[LAK on r2SCAN geometries] amorphous-phase InGaZnO₄, Zn atom (bonded to 4 O at 1.89 to 2.07 Å), defect-free, quenched sample 4 (remark: such values missed their lab check; a learned potential made the glass): quadrupole coupling C_Q of ⁶⁷Zn = -19.6 MHz